Compound & System & Method & Remark & d_avg of the bonds involved in the stretching mode [Å] \\
\hline
clean Mo(110) surface & band of the Si-Cl stretch of Cl bonded to Mo and Si (mixed with the Mo-Si stretch of Si bonded to three Cl and Mo; one mode per cell) at the reacting site after the step SiCl4 → SiCl3* + Cl*, simulation cell of 1.1 nm² & PBEsol & the product may have lower forms & 2.191 \\
(0001)-oriented β-Si3N4 with 6.0 NH2 and 6.0 NH surface species per nm² & band of the symmetric N-H stretch of weakly hydrogen-bonded NH2 bonded to Hf and Si (the higher in wavenumber of 2 such; one mode per cell) at the reacting site before the step N-HfCl(NH2)2* + NH3 → N-Hf(NH2)3* + HCl (earlier: HfCl4 binds at N-H and loses Cl as HCl, then NH3 replaces the grafted group's Cl with NH2, releasing HCl (twice)), simulation cell of 1.5 nm² & rev-vdW-DF2 & - & 1.021 \\
amorphous InGaZnO4 with 6.9 OH per nm² & band of the O-H stretch of weakly hydrogen-bonded OH bonded to Ga (one mode per cell) at the reacting site before the step O-H* + Si(OEt)4 → O-Si(OEt)3* + EtOH, 1.2 nm² cell & PBEsol & one small patch, and a learned potential made the glass & 0.985 \\
clean Ir(111) surface & band of the antisymmetric N-C stretch of CH3 bonded to N (mixed with the rock of CH3 bonded to N; the lower in wavenumber of 2 such; one mode per cell) at the reacting site after the step SiMe3* → SiMe2* + Me* (earlier: SiMe3(NMe2) dissociates at its bond to NMe2), simulation cell of 1.0 nm² & rev-vdW-DF2 & the product may have lower forms & 1.474 \\
Q³ α-cristobalite SiO2(101) surface (4.9 SiOH nm⁻²) & band of the C-C stretch of CH2 bonded to two C (mixed with the rock of CH2 bonded to two C; wag of CH2 bonded to two C; the highest in wavenumber of 4 such; one mode per cell) at the reacting site after the step O-H* + Ir(EtCp)(cod) → O-Ir(cod)* + EtCpH (cod = 1,5-cyclooctadiene), simulation cell of 1.6 nm² & PBEsol & another conformer than in r2SCAN+rVV10; the product may have lower forms & 1.522 \\
Si(001)-(2×1):H surface (termination intact outside the sites involved) & band of the symmetric Si-H stretch of SiH3 bonded to Si (one mode per cell) at the reacting site after the step Si2H6(g) → SiH3* + SiH3* (at the two atoms of one dimer (bare Si and bare C)), simulation cell of 2.4 nm² & rev-vdW-DF2 & the product may have lower forms & 1.500 \\
OH-terminated α-Al2O3(0001) with 15.3 bridging OH nm⁻² & band of the O-H stretch of weakly hydrogen-bonded OH bonded to two Al (the higher in wavenumber of 2 such; one mode per cell) at the reacting site after the step O-SiMe3* + Al2Me6 → O-Al2Me5* + SiMe4 (earlier: SiMe3(NMe2) binds at O-H and loses NMe2 as HNMe2), simulation cell of 1.4 nm² & PBEsol & the product may have lower forms & 0.969 \\